Simulation summary

According to r²SCAN, Pt$_2$TlSn (Pmmn) has a free-carrier plasma frequency of 6.29 eV, a r.m.s. Fermi speed of 9.59 ×10⁵ m/s, a product of resistivity and mean free path of 12.3 ×10⁻¹⁶ Ω m², a ħω_p,min of 4.83 eV, a maximum plasma energy ħω_p of 7.15 eV and a best-axis ρλ of 9.27 ×10⁻¹⁶ Ω m².